First-principles data

tetragonal Sr₂OPo (P4/nmm, No. 129); PBEsol; static dielectric constant 14
trigonal SrCd₂F₆ (P-31m, No. 162); PBEsol; static dielectric constant 8
monoclinic Na₂Ga₂O₂SSe (Pm, No. 6), -2% isotropic strain within the (001) plane; r2SCAN; static dielectric constant 7
RbAg3TeSe (P3m1); PBEsol; static dielectric constant 8